First-principles data

## Zr3AuH2 (P42/mmc)
DFT (r2SCAN) results
formation energy: -0.5 eV per atom

## SrPd2Al2 (I4/mmm)
DFT (r2SCAN) results
formation energy: -0.8 eV per atom